initially bare amorphous InGaZnO4 surface at hydrogen coverage of 12.0 atoms nm⁻², cell area 1.16 nm² by HSE06//r2SCAN+rVV10 (remark: a rebuilt layer, which a real surface needn't reach; one patch of a glass that a learned potential made) -> change in the vacuum level from the unmodified surface, with potentials aligned deep in the slab -0.83 eV
isolated system of one neutral helium atom and one neutral platinum atom, screened-to-unscreened ratio of the internuclear potential, for the lowest state found by scalar-relativistic r2SCAN (remark: not checked against measurements; lacks spin-orbit coupling, which matters here) -> screening function χ at an internuclear separation of 2 Å 0.000252, screening function χ at an internuclear separation of 2.2 Å 0.000161, screening function χ at an internuclear separation of 2.4 Å 0.000107, screening function χ at an internuclear separation of 2.6 Å 7.38e-05
amorphous SiO2 with 4.1 OH per nm², reaction Mo(CO)6 → Mo(CO)5* + CO at a full inhibitor layer of butylphosphonic acid (bound by BuPO3H2 + OH* → PC4H10O3* + H2O; 3.4 per nm²), 1.45 nm² cell by optB88-vdW//r2SCAN+rVV10 (remark: not checked against measurements; one patch of a glass that a learned potential made; the slab has a lower form) -> E(adsorbed products) − E(separated reactants) 1.41 eV, overall reaction energy, separated reactants to separated products 1.67 eV
isolated system of one neutral rhodium atom and one neutral xenon atom, lowest-energy state found, with respect to the isolated atoms by scalar-relativistic ωB97M-V (remark: not checked against measurements) -> two-body interaction energy at 2.4 Å separation -0.413 eV, two-body interaction energy at 2.6 Å separation -0.571 eV
diamond cubic Si, complex formed by substitutional N and substitutional S (N_Si–S_Si), charge 0, C3v symmetry, local vibrational mode: the only one, 2-fold degenerate by r²SCAN -> ν_harm(¹⁵N) − ν_harm(¹⁴N) for isotopic substitution of the defect N -17.7 cm⁻¹
CaSi2 (R-3m) by PBEsol + defect scattering theory (remark: not checked against measurements; this defect holds the excess only above a site fraction of about 1e-03 at 400 °C; may not be converged with the cell's size) -> Δρ_0/Δc for excess Si incorporated as off-centre Si_Ca, c in at.%, c → 0 23.2 micro-ohm cm
otherwise H-covered Ge(001)-2×1, strained by −3.0% in its plane, reaction Cl* + H* → HCl(g) (recombinative desorption) at the two atoms of one dimer (Ge-Cl and Ge-H), 2.41 nm² cell by transition-state theory on r2SCAN+rVV10 (remark: this method missed its lab check on barriers; the products lie above the transition state) -> log10[k(300 °C)/s⁻¹] -2.2, log10[k(400 °C)/s⁻¹] 0.1, log10[k(500 °C)/s⁻¹] 1.8
solid Gd(C11H20NO2)3 (C11H20NO2 has SMILES COCCN=C(C)C=C([O-])C(C)(C)C), P21/c molecular crystal with 4 formula units in the primitive unit cell by rev-vdW-DF2 -> volumetric mass density 1.387 g/cc, lattice parameter along the unique axis 24.972 Å